DFT results

compound  system  theory  remark  net areal density of Rh atoms added per cycle at 100 °C [atoms/nm²]
Rh(Me-amd)(CO)2-based thermal ALD of rhodium on rhodium (111) with Al(CH3)3 as the second reactant  doses: 10 Pa for 2 s then 100 Pa for 10 s, with 5 s purges, Me-amd: N,N'-dimethylacetamidinate  a mean-field microkinetic model on rev-vdW-DF2 (worse than guessing on published processes)  this model missed its lab check; the model has no sink for the precursor's carbon, so any that stays limits growth; no growth of Rh, with solid C favoured; that may be false, as this functional puts deposition too far uphill; not yet steady  0.00